{"formula": "K2Cu2MnBr6", "sg": "C2/m", "xc": "r²SCAN+U+rVV10", "energy above hull (E_hull) [meV atom⁻¹]": 67, "D_calc [g/cc]": 3.94}
{"formula": "tetragonal Y2Ru5ZnB2", "sg": "#127", "xc": "DFT (r2SCAN)", "density of states at the Fermi level [per eV per atom]": 0.85}
{"formula": "hexagonal Co6NiAs4", "sg": "#187", "xc": "DFT (r2SCAN)", "total magnetic moment per atom [μ_B/atom]": 0.2}
{"formula": "rhombohedral Ca6EuO(PO4)4", "sg": "#166", "xc": "DFT (r2SCAN)", "VB1–VB2 splitting in the spin channel of the VBM [eV]": 0.01}